Simulation summary

Q: What does TASK give for interstitial H near the interface of SiO2 on relaxed Si0.25Ge0.75(001) (d = 0.6 Å from interface 2 into Si0.25Ge0.75, q = +1: 2 Si neighbours, q = -1: 1 Si neighbours) (remark: one site in one model; shallow levels aren't counted; its rebonding leaves an atom further out short of a bond)?
A: The stable defect charge at E_F − E_V = 0, with E_V that of Si0.25Ge0.75 is 1 e and the stable charge state for the Fermi level at the Si0.25Ge0.75 conduction band minimum is -1 e.